{"formula": "GeSi3", "sg": "P-4m2", "case": "Li on Si's site, an ordered alloy, on the 2g site with 2 Si + 2 Ge neighbours at a mean 2.38 Å", "xc": "r2SCAN", "remark": "this charge state isn't settled", "d_min(Li–Si), q = -1 [angstrom]": 2.34, "displacement of Li from the lattice site in charge state -1 [angstrom]": 0.32}
{"formula": "gaseous Ni(C2H4)⁻", "case": "doublet, anion of: (ethylene)nickel", "xc": "ωB97X-D3(BJ)", "remark": "more diffuse functions might bind the anion more", "center–ligand internuclear distance R(Ni–C) [angstrom]": 1.903}
{"formula": "aqueous reaction SiF₃-NHSiH₃ + F⁻ (Si–N cleavage, SiN_x cluster model)", "case": "no further explicit waters, etchant at 1 mol/L, associative path", "xc": "ωB97M-V/SMD//B3LYP-D4", "remark": "this method missed its lab check; no saddle was found, so a constrained structure stands in for it; with so few waters the separated reactants lie too high, so the etchant seems too reactive", "electronic energy of the silicon–nitrogen bond cleavage transition state (TS2) referenced to the infinitely separated reactants [kJ/mol]": 88.5}
{"formula": "an isolated pair of neutral Ca and Cd atoms", "case": "lowest electronic state found, relative to the separate atoms", "xc": "scalar-relativistic LDA", "remark": "not checked against measurements", "pair interaction energy at an interatomic distance of 0.6 Å [eV]": 972.9, "pair interaction energy at an interatomic distance of 0.7 Å [eV]": 561.7, "pair interaction energy at an interatomic distance of 0.8 Å [eV]": 335.0, "pair interaction energy at an interatomic distance of 0.9 Å [eV]": 209.6, "pair interaction energy at an interatomic distance of 1 Å [eV]": 136.5, "pair interaction energy at an interatomic distance of 1.1 Å [eV]": 91.20}
{"formula": "4H-SiC", "case": "substitutional F impurity at the C site, 4H polytype, charge +3, Cs symmetry, atom: the defect's F, with 4 Si as neighbours", "xc": "r2SCAN", "Einstein wavenumber ν̃_E in the stiffest direction with the remaining atoms held fixed [1/cm]": 251, "single-atom vibrational frequency along the axis of intermediate stiffness with all other atoms frozen [1/cm]": 222, "Einstein wavenumber along the softest principal axis (all other atoms fixed) [1/cm]": 208}
{"formula": "loss of F⁻ from AlF₃ on gas-phase electron attachment to leave neutral AlF₂", "xc": "PBE0-D3(BJ)//ωB97X-D3(BJ)", "remark": "not checked against measurements", "thermodynamic threshold energy at 0 K [eV]": 3.14}
{"formula": "Si2ON2", "sg": "Cmc21", "case": "Li on Si's site", "xc": "HSE06", "remark": "the host's gap may be too narrow", "trap level E_t − E_v (+/3+) [eV]": 0.75, "trap depth E_c − E_t (+/3+) [eV]": 5.84, "trap level E_t − E_v (-/+) [eV]": 1.67, "trap depth E_c − E_t (-/+) [eV]": 4.93, "trap level E_t − E_v (2-/-) [eV]": 2.29, "trap depth E_c − E_t (2-/-) [eV]": 4.31}
{"formula": "one Al atom replacing one Si atom 2.7 Å under the Si-terminated (011) face of IrSi", "case": "indexed with b < a < c", "xc": "rev-vdW-DF2", "remark": "this method missed its lab check on pure metals", "substitution energy E_sub (Al on the Si site, elemental solid reference states) [eV]": 0.01, "segregation energy relative to the equivalent site 4.5 Å below the surface (negative if this site is favored) [eV]": -0.21}
{"formula": "atomic chlorine on the bare W(110) surface", "case": "adsorbate loading of 0.88 per nm²", "xc": "RPBE", "shortest interfacial Cl-W bond, adsorbate Cl to substrate W [angstrom]": 2.51}
{"formula": "clean Si(001)-2×1", "case": "band of the Si-H stretch of SiH bonded to three Si (one mode per cell) at the reacting site after the step BH3(g) → BH2* + H* (at neighbouring atoms of two dimers in one row (bare Si and bare Ge)), 2.4 nm² cell", "xc": "r2SCAN+rVV10", "remark": "not checked against measurements; this method's intensities are noisy on Si and Ge, and weak ones by twofold or more; the product may have lower forms", "infrared band strength per cell for out-of-plane polarisation [km/mol]": 10}
{"formula": "non-crystalline HfO₂ carrying 6.7 OH per nm² of surface", "case": "Si atom (bonded to 4 O, and to O of the surface) of intact adsorbed Si(OEt)4, coverage = 0.84/nm2", "xc": "r2SCAN on r2SCAN+rVV10 geometries", "remark": "one small patch, and a learned potential made the glass; a bond of the surface opens", "ground-state q_Bader(Si) [e]": 3.21, "Bader atomic charge q(Si) in the core-hole final state, hole charge counted [e]": 3.35, "gain in QTAIM electron population of the adsorbate due to the core hole (exaggerates the charge transfer)": 0.23}
{"formula": "gas-phase electron-impact dissociative ionization ScCl₂I + e⁻ → Cl⁺ + ScClI + 2e⁻", "xc": "B2GP-PLYP-D3(BJ)//ωB97X-D3(BJ)", "remark": "not checked against measurements", "thermodynamic threshold energy at 0 K [eV]": 18.11}
{"formula": "bare, unpassivated amorphous InGaZnO₄", "case": "O atom (bonded to H and C, and to Ga of the surface; donating an H bond to O) of intact adsorbed hexafluoroacetylacetone (enol), coverage = 0.86/nm2", "xc": "r2SCAN ΔSCF on r2SCAN+rVV10 geometries", "remark": "its lab check passed, but had no case like this; one small patch, and a learned potential made the glass; at best metastable, as a reacted form is lower; a bond of the surface opens", "O 1s core-electron binding energy (CEBE) from the adsorbate-free substrate's vacuum level on a scale anchored to one measured line [eV]": 539.03, "O 1s relative binding energy (substrate line set to zero) [eV]": 2.99, "initial-state component of the O 1s binding energy shift with respect to the substrate line [eV]": 2.02, "screening component of the substrate-referenced oxygen 1s binding-energy shift [eV]": 0.97}
{"formula": "Al(C₂H₅)I_ads → Al(C₂H₅)_ads + I_ads on aluminum-terminated Al₃Ti(110)", "xc": "rev-vdW-DF2", "remark": "this method puts whole depositions too far uphill", "ΔE of reaction with adsorbates at infinite separation [eV]": 0.14}
{"formula": "one W adatom on the Ru(0001) surface biaxially compressed by 3%", "xc": "PBEsol", "remark": "the same calculation in r2SCAN+rVV10 missed its lab check on metal adatoms", "adsorption energy relative to the free atom (negative = bound) [eV]": -7.354}
{"formula": "CH₄ on Co/Si-terminated CoSi₂(110)", "xc": "RPBE//rev-vdW-DF2", "remark": "the same calculation in rev-vdW-DF2 missed its lab check", "chemisorption or physisorption energy (negative if bound) [eV]": 0.07}
{"formula": "glassy Ga₂O₃", "case": "O atom (bonded to 3 Ga at 1.85 to 1.91 Å) (the higher in coupling of 2 such), melt-quench model no. 1, without defects", "xc": "LAK on r2SCAN geometries", "remark": "such values missed their lab check; a learned potential made the glass", "¹⁷O NMR quadrupolar coupling parameter C_Q [MHz]": 5.31}
{"formula": "C11b MoSi2(110) / C11b WSi2(110) junction", "case": "stack given from the bottom up, maximum strain 0.2%, parallel close-packed rows", "xc": "PBEsol + Landauer transport", "remark": "the same calculation in r2SCAN missed its lab check on sharp joins of pure metals; an idealized interface; sensitive to the cell, as the crystal has few channels", "resistance-area product [fΩ m²]": 1.36, "average reflection probability for electrons incident from the lower MoSi₂ [%]": 9.34, "⟨R⟩ from the top WSi₂ side [%]": 20.4, "G/A (Landauer) [×10¹⁵ S/m²]": 0.1099}
{"formula": "bare TiN(100) slab", "case": "reaction [C2H3O2]* + MoCp2H2 → H* + [C2H3O2]MoH(C5H5)2* (MoCp2H2 = bis(cyclopentadienyl)dihydridomolybdenum) at a full inhibitor layer of acetic acid (bound by AcOH → C2H3O2* + ½ H2; 5.6 per nm²), simulation cell cross-section 1.78 nm²", "xc": "optB88-vdW//r2SCAN+rVV10", "remark": "not checked against measurements; a higher saddle may lie on the way; an unconfirmed saddle", "saddle-point energy relative to the isolated reactants [eV]": 2.58, "energy barrier with respect to the adsorbed state [eV]": 3.23}
{"formula": "wurtzite GaN alloyed with Zn and Hf at 12.5% and 12.5% of the cation sites, respectively", "case": "no applied stress, one SQS realization with cell contents Ga₃₆Zn₆Hf₆N₄₈, uniformly poled (one domain)", "xc": "PBEsol", "remark": "not checked against measurements", "stiffness matrix element C11 [GPa]": 297, "stiffness matrix element C12 [GPa]": 131, "stiffness matrix element C13 [GPa]": 110, "stiffness matrix element C33 [GPa]": 277, "stiffness matrix element C44 [GPa]": 76}
{"formula": "surface reaction CH₂CH* → C₂H₂* + H* on the Si-terminated PtSi(011) surface (axes b < a < c)", "xc": "rev-vdW-DF2", "C-H bond length in the transition state (breaking bond) [angstrom]": 1.39, "magnitude of the imaginary vibrational wavenumber at the saddle point, slab kept rigid [1/cm]": 901, "Bader charge on the adsorbate in the transition state (net) [e]": -1.03, "zero-point energy correction to the forward activation energy [eV]": -0.16}
{"formula": "H adatom on the Rh(111) surface with an initial I areal density of 3.0 nm⁻²", "case": "cell cross-section 1.01 nm^2", "xc": "RPBE//rev-vdW-DF2", "remark": "the same calculation in rev-vdW-DF2 missed its lab check on clean surfaces", "reaction energy of formation from gaseous H₂ [eV]": -0.35, "change in adsorption energy relative to the clean surface (positive = weaker binding) [eV]": 0.03}
{"formula": "rock-salt MgO", "case": "interstitial B atom, charge state +3", "xc": "r2SCAN", "on-site IFC of B (isotropic) [eV/Å²]": 31.6}
{"formula": "wurtzite ZnO", "sg": "P6₃mc", "case": "substitutional P impurity at the O site, 0 charge state, S = 1/2, symmetry close to C1", "xc": "r2SCAN on HSE06 geometries", "total net spin on oxygen atoms [electrons]": 0.30, "total net spin on phosphorus atoms [electrons]": 0.50, "total net spin on zinc atoms [electrons]": 0.20}